1. Y$_2$Cu$_2$Ga (C2/c, monoclinic): r2SCAN V/N 19.5 Å³/atom
2. Rh$_5$NiIn$_6$ (P2/m, monoclinic): PET-OMat-S (machine-learned potential) V/N 16.8 Å³/atom